Computed values

thermal ALD of Mo on Mo(110) from Mo(PhEt)2, then O2, then H2, doses: 10 Pa for 2 s then 100 Pa for 10 s then 100 Pa for 10 s, with 5 s purges, PhEt: ethylbenzene
functional: a mean-field microkinetic model on r2SCAN+rVV10//rev-vdW-DF2 (worse than guessing on published processes)
remark: this model missed its lab check; the model has no sink for the precursor's carbon, so any that stays limits growth; saturation is unsure, as dense layers rebuild the surface; self-limited growth, with solid MoO2 favoured
net Mo GPC at 300 °C: 1.2 atoms/nm²